DFT results

Compound & Symmetry & Functional & Theoretical bandgap [eV] \\
\hline
B1 P1 S3 & P212121, orthorhombic & HSE06 & 3.5 \\